DFT results

- monoclinic β polymorph of Ga2O3 (C2/m) with Ga-site Ta doping (site fraction 8.33%, dopant density 3.2×10²¹/cm³), ordered array of neutral impurities, 6 nearest-neighbor O, pure host's r2SCAN lattice, local symmetry C_s, spin-orbit coupling neglected: r2SCAN (remark: not checked against measurements; the band is ill-defined, so it's taken as rigid; dopant states pin the Fermi level, so the carrier count is an estimate) Fermi level above the conduction band edge 1.567 eV
- rutile-phase GeO2 (space group P42/mnm) with 3.12% of the O atoms replaced by Cl (2.2×10²¹ cm⁻³), periodically repeated neutral dopants, lattice constants fixed at the undoped r2SCAN values, no SOC: TASK on r2SCAN geometries (remark: not checked against measurements) Fermi level above the conduction band edge 1.395 eV
- ZnO (P63mc) with P on 2.78% of the Zn sites (1.2×10²¹ cm⁻³), periodic array of neutral dopants, at the undoped r2SCAN lattice, site symmetry m, no spin-orbit coupling: HSE06 on r2SCAN geometries (remark: not checked against measurements; another form is close in energy, and other methods may prefer it) Fermi level above the conduction band edge (undoped host with as many electrons in rigid bands) 1.175 eV, density of states at the Fermi level (undoped host with as many electrons in rigid bands) 1.9e+21 per eV per cm³
- GaP:S (F-43m, N_S = 7.7×10²⁰ cm⁻³, 3.12% of P sites), periodically repeated neutral dopants, lattice constants fixed at the undoped r2SCAN values, no SOC: r2SCAN (remark: not checked against measurements; the sampled k-points may miss some valleys) Fermi level above the conduction band edge 0.221 eV
- c-ZnS:I (F-43m) with I_S on 6.25% of S sites, 1.6×10²¹ cm⁻³, periodically repeated neutral dopants, lattice constants fixed at the undoped r2SCAN values, no SOC: LAK on r2SCAN geometries (remark: not checked against measurements; the sampled k-points may miss some valleys) Fermi level above the conduction band edge (undoped host with as many electrons in jellium) 1.075 eV
- Zn2SnO4 (P4122) with 12.5% of the Sn sites occupied by Ta (1.5×10²¹ cm⁻³), periodically repeated neutral dopants, lattice constants fixed at the undoped r2SCAN values, no SOC: TASK on r2SCAN geometries (remark: not checked against measurements) Fermi level above the conduction band edge (undoped host with as many electrons in jellium) 1.301 eV
- R3m InGaZnO4 with H substituted for 1% of the O atoms (4.9×10²⁰ cm⁻³), Ga and Zn in separate layers, periodic neutral dopants, site beside 1 Ga and 3 Zn, undoped r2SCAN lattice, no SOC: TASK on r2SCAN geometries (remark: not checked against measurements) Fermi level above the conduction band edge 0.661 eV